DFT results

DFT-r2SCAN predicts that K2GaAlSe4 (space group C2/c) has a bulk modulus B of 28 GPa.

r2SCAN+rVV10 gives BeInAlS4 (space group No. 82) a bulk modulus B of 56 GPa.